H interstitial near the SiO2/Si(001) interface (model 2), 1.2 Å into the Si from interface 1, bonded to 2 Si at charge +1, bonded to 1 O at charge -1 by DFT-HSE06 (remark: one site in one model; shallow levels aren't counted; the H stays a proton, with its electrons on the stack's own atoms) -> stable charge with the Fermi level at the VBM of Si 1 e, stable charge with the Fermi level at the CBM of Si -1 e